With MACE-MPA-0 (machine-learned potential), we obtain for B4 ZnO(101̄0) surface (film 11.2 angstroms in thickness) a surface energy of 0.9 J m⁻².
Calculations on hexagonal LuOs₂ [P6₃/mmc, no. 194] with DFT (PBE) yield a DOS within ~0.4 eV of E_F of 0.897 states/eV per atom.
Experimentally, bulk SiO2 (quartz, P3121) has a band gap of 9.0 eV (approximate). With HSE06@PBE, we obtain for the (0001) surface of alpha-quartz SiO2 [P3121] (7.3 Å film) a computed band gap E_g of 5.5 eV.
Calculations on HgPb3S4 [Pm-3m] with DFT (PBE) yield a DOS within ~0.4 eV of E_F of 0.168 states/eV per atom.